Calculated properties

compound  space group  system  functional  result
Y₂Pt₉Ag  P4/mmm, No. 123  -  r²SCAN  lattice parameter along the a axis 4.055 Å; lattice constant c 12.19 Å
γ-GaSe  R3m, No. 160  Se-site Ru (Ru_Se) (site 2 of 2), 1 in 14  r²SCAN+rVV10  lattice parameter along the a axis 3.747 Å; lattice constant c 22.92 Å; doped-site bond distance d_avg, averaged over the 3 nearest neighbours 2.527 Å; atomic volume change ΔΩ/Ω_0 -5.275 %
MgSn₂  R32, No. 155  Mg-site Zn (Zn_Mg), 1 in 8  GGA-PBEsol  lattice parameter along the a axis 5.677 Å; lattice constant c 15.75 Å; doped-site bond distance d_avg, averaged over the 12 nearest neighbours 3.221 Å; atomic volume change ΔΩ/Ω_0 -0.649 %
Zr₂MgTi₅Ru₄  I4mm, No. 107  close pair  r²SCAN  lattice parameter along the a axis 6.191 Å; lattice constant c 20.61 Å; shortest Mg–Mg distance 3.023 Å
AgHg₂InS₄  I4̄2m, No. 121  -  r²SCAN  lattice parameter along the a axis 5.913 Å; lattice constant c 11.61 Å; mass density 6.155 g/cc; mean nearest-neighbour (NN) spacing 2.514 Å; mean bond length at the S site for 4-fold coordination 2.545 Å
IrNiSi  F4̄3m, No. 216  Si-site Zn (Zn_Si), 1 in 8  r²SCAN  lattice parameter along the a axis 5.460 Å; doped-site bond distance d_avg, averaged over the 8 nearest neighbours 2.423 Å; atomic volume change ΔΩ/Ω_0 0.960 %
HfRuRhIn  F4̄3m, No. 216  In-site Al (Al_In), 1 in 8  r²SCAN  lattice parameter along the a axis 6.395 Å; doped-site bond distance d_avg, averaged over the 8 nearest neighbours 2.707 Å; atomic volume change ΔΩ/Ω_0 -1.012 %
Ta3NbC2N2  Pmm2  -  r²SCAN  lattice parameter along the a axis 2.872 Å; unit cell dimension b 2.994 Å; lattice constant c 10.36 Å; mass density 12.82 g/cc; mean nearest-neighbour (NN) spacing 2.231 Å; mean bond length at the Nb site for 6-fold coordination 2.263 Å